tetragonal TiMnRuSn (I-4m2) by r2SCAN meta-GGA → electric field gradient Vzz at Ti 0.30 ×10²¹ V/m², EFG asymmetry (Ti) 0.06, absolute value of the nuclear quadrupole coupling constant of titanium 1.82 MHz, highest NQR transition frequency for Ti 0.390 MHz, electric field gradient Vzz at Mn -0.63 ×10²¹ V/m², EFG asymmetry (Mn) 0.00